crystal & system & functional & remark & enthalpy of mixing from the two-dimensional end members MoSTe and WSTe of the same structure type [meV atom⁻¹] \\
\hline
Mo$_2$WS$_3$Te$_3$ & sheet & DFT-PBE & doubtful: the cell and its end members may not have kept one structure & -3.009 \\